At the HSE06 level, the rubidium chromium fluoride RbCrF6 (space group R-3) shows a computed least direct gap of 2.85 eV.

At the HSE06 level, the sodium yttrium plutonium sulfide Na2YPuS4 (space group P2/m) shows a computed least direct gap of 2.05 eV.

At the HSE06 level, C7H7Br (space group P21) shows a computed least direct gap of 4.62 eV and a computed band gap with spin-orbit coupling of 4.32 eV.

According to HSE06, RbAgCdS2 (space group Cmme) has a computed least direct gap of 2.96 eV and a computed band gap with spin-orbit coupling of 2.74 eV.